Mg2FeH6 [Fm-3m], neutral Mg vacancy, 36-atom cell by LDA => net spin moment of the cell 2 μB, largest spin moment on one atom 0.501 μB
cadmium mercury sulfide Cd3HgS4 [P1], bismuth at the sulfur position (site 8 of 8), 1 in 16 by PBEsol (remark: doubtful) => net spin moment of the cell 0.333 μB, largest spin moment on one atom 0.072 μB
Rb2CN2 [C2/m], aluminum at the carbon position, 1 in 7 by r2SCAN+rVV10 => net spin moment of the cell 1 μB, largest spin moment on one atom 0.383 μB
potassium sodium thallium iodide K2NaTlI4 [P2/m], tellurium at the iodine position (next to 3 K, 2 Na and 1 Tl), 1 in 16 by EV93 => net spin moment of the cell 1.022 μB, largest spin moment on one atom 0.327 μB
lithium scandium thallium fluoride LiScTl2F6 [Fm-3m], oxygen at the fluorine position, 1 in 18 by PBEsol => net spin moment of the cell 1 μB, largest spin moment on one atom 0.473 μB
Pb3Hf2SnO9 [P3m1], neutral Hf vacancy (site 1 of 2), 30-atom cell by PBEsol+SOC (remark: doubtful: the moment doesn't fit the electron count, so bands are partly filled on this k-mesh) => net spin moment of the cell 2.875 μB, largest spin moment on one atom 0.817 μB, largest orbital moment on one atom, in size 0.004 μB
HfCl2Br2 [P2/c], S substituting for Br, 1 in 12 by r2SCAN => net spin moment of the cell 1 μB, largest spin moment on one atom 0.607 μB
RbK3Na2As2 [P3m1], neutral Na vacancy (site 1 of 2), 32-atom cell by r2SCAN+rVV10 => net spin moment of the cell 1 μB, largest spin moment on one atom 0.234 μB
UOTe [P4/nmm], S substituting for O, 1 in 8 by HSE03 => net spin moment of the cell 16.34 μB, largest spin moment on one atom 1.709 μB
scandium aluminum nitride Sc5AlN6 [Pmmm], neutral vacant aluminum site, 48-atom cell by PBEsol (remark: doubtful) => net spin moment of the cell 0.268 μB, largest spin moment on one atom 0.041 μB
CdCN2 [R-3m], Ti substituting for Cd, 1 in 16 by PBEsol => net spin moment of the cell 1.969 μB, largest spin moment on one atom 1.052 μB
Cd5ZnSe5Te [Pmm2], Au substituting for Cd (site 5 of 5), 1 in 10 by LDA (remark: doubtful) => net spin moment of the cell 0.353 μB, largest spin moment on one atom 0.100 μB
beta-ZnP2 [P21/c], boron at the phosphorus position (site 4 of 4), 1 in 16 by r2SCAN+D3(BJ) (remark: doubtful: the moment doesn't fit the electron count, so bands are partly filled on this k-mesh) => net spin moment of the cell 1.099 μB, largest spin moment on one atom 0.204 μB
sodium niobium oxide NaNb3O8 [Ibam], titanium at the niobium position (8-fold site), 1 in 6 by LDA (remark: doubtful) => net spin moment of the cell 0.278 μB, largest spin moment on one atom 0.021 μB
BiMg2PO6 [Cmcm], germanium at the phosphorus position, 1 in 4 by r2SCAN => net spin moment of the cell 1 μB, largest spin moment on one atom 0.629 μB
cesium iron oxide Cs6Fe2O5 [Cm], rubidium at the cesium position (18-fold site), 1 in 12 by r2SCAN => net spin moment of the cell 0.000 μB, largest spin moment on one atom 3.262 μB
sodium rhodium selenide NaRhSe2 [R3m], chlorine at the selenium position (site 1 of 2), 25% Cl by WC (remark: doubtful) => net spin moment of the cell 0.225 μB, largest spin moment on one atom 0.138 μB
tungsten molybdenum oxide WMoO6 [Pm], nitrogen at the oxygen position (site 1 of 6), 1 in 24 by rev-vdW-DF2 (remark: doubtful) => net spin moment of the cell 1 μB, largest spin moment on one atom 0.498 μB
beryllium silver vanadium oxide BeAgVO4 [I-4], neutral vacant silver site, 35-atom cell by TASK => net spin moment of the cell 1 μB, largest spin moment on one atom 0.149 μB
AcCd2BiO6 [R3], Ag substituting for Cd (site 2 of 2), 1 in 6 by r2SCAN+D3(BJ) => net spin moment of the cell 1 μB, largest spin moment on one atom 0.395 μB
zinc-blende GaAs [F-43m], antimony at the gallium position, 12.5% Sb by HSE06 (remark: doubtful) => net spin moment of the cell 0.250 μB, largest spin moment on one atom 0.016 μB
tantalum oxide Ta2O5 [Pmmn], aluminum at the tantalum position, 25% Al by WC => net spin moment of the cell 2.001 μB, largest spin moment on one atom 0.616 μB
reidite (ZrSiO4), arsenic at the oxygen position, 1 in 16 by r2SCAN+D3(BJ)-ATM => net spin moment of the cell 1 μB, largest spin moment on one atom 0.330 μB
nickel molybdenum fluoride NiMoF6 [R-3], neutral copper interstitial defect, 32-atom cell by TASK => net spin moment of the cell 1 μB, largest spin moment on one atom 2.208 μB
NiBi2F8, Pb substituting for Bi in a sheet, 1 in 6 by r2SCAN+rVV10 (remark: not the ground state) => net spin moment of the cell 7 μB, largest spin moment on one atom 1.804 μB
SrBaGeSe4 [P21/m], bismuth at the germanium position, 1 in 4 by PBEsol => net spin moment of the cell 1 μB, largest spin moment on one atom 0.203 μB
Ni2GeO4 [Fd-3m], indium at the nickel position, 1 in 8 by PBEsol => net spin moment of the cell 13.04 μB, largest spin moment on one atom 1.542 μB
rubidium scandium mercury fluoride RbScHgF6 [P312], oxygen at the fluorine position, 2.78% O by PBEsol => net spin moment of the cell 1 μB, largest spin moment on one atom 0.735 μB
TiCaP2O8 [C2/m], neutral phosphorus interstitial, 36-atom cell by MGGAC => net spin moment of the cell 1 μB, largest spin moment on one atom 0.868 μB
chromium titanium hafnium nitride Cr2Ti3Hf2N7 [R3m], carbon at the nitrogen position (site 2 of 7), 14.3% C by HISS => net spin moment of the cell 5.687 μB, largest spin moment on one atom 2.517 μB
strontium indium chromium oxide Sr3InCrO6 [R-3c], thallium at the indium position, 1 in 4 by r2SCAN+rVV10 (remark: not the ground state) => net spin moment of the cell 12 μB, largest spin moment on one atom 2.534 μB
calcium osmium indium oxide Ca2OsInO6 [P21/c], neutral calcium-on-indium antisite defect, 40-atom cell by r2SCAN (remark: not the ground state) => net spin moment of the cell 11 μB, largest spin moment on one atom 1.502 μB